Si$_{0.5}$Ge$_{0.5}$(100) with every Si–Ge dimer saturated by OH (on Si) and H (on Ge), adjacent dimers in a row oppositely oriented, N atom (in C8H25N4Zr; bonded to 2 C and Zr; one of 3 alike) of reacted Zr(NMe2)4 (turned into C8H25N4Zr (with H from the slab, on O)), θ = 0.82 nm⁻² / PBEsol ΔSCF on r²SCAN+rVV10 geometries (remark: its lab check passed, but had no case like this; one random arrangement of the alloy; other products may be lower) / N 1s core ionization energy (relative to the vacuum level of the surface with no adsorbate, calibrated using one experimental peak) 402.24 eV
Ia-3 In$_2$O$_3$ with 9.5×10²⁰ Re atoms/cm³ occupying 3.12% of the In positions, periodically repeated neutral dopants, site with 6 O neighbors and point symmetry -3, r2SCAN lattice constants of the pristine host, no SOC / TASK on r²SCAN geometries (remark: the same calculation in HSE06 missed its lab check) / optical bandgap increase with E$_F$ raised rigidly in the undoped host bands to give the same electron count 1.128 eV / electron effective mass from the plasma frequency (undoped host, rigid bands, same n) 0.397 m0 / unscreened free-carrier plasma energy from rigid filling of the undoped host's conduction bands to the same electron concentration 1.82 eV
initially clean Si(100)-p(2×2) buckled-dimer surface with F at a coverage of 13.5 × 10¹⁴ cm⁻², one impact of a neutral 15 eV Ar atom, normally incident, aim offset 0.1 Å from the highest Si atom, line passing F (0.8 Å above the top) at 1.30 Å and F (0.6 Å above the top) at 1.50 Å, slab 0 K, at peak projectile force / r²SCAN molecular dynamics (remark: the total energy wasn't well conserved; one trajectory, not a mean) / projectile kinetic energy 2.96 eV
ScAl (space group Pm$\bar{3}$m, #221), vacancy-assisted Sb migration, on the Sc sublattice, in a pair with one Sc vacancy / r2SCAN meta-GGA (remark: in the lowest pair an atom of Al has filled the Sc vacancy and left its own site empty) / net atomic charge of Sb from Bader analysis, lowest-energy state -1.85 e / μ(Sb) in the lowest-energy state 0 Bohr magnetons / ground-state relaxation volume -9.6 Å³ / d$_{min}$(Sb-Al) in the lowest-energy configuration 2.91 Å / d$_{min}$(Sb-Sc) in the lowest-energy configuration 2.91 Å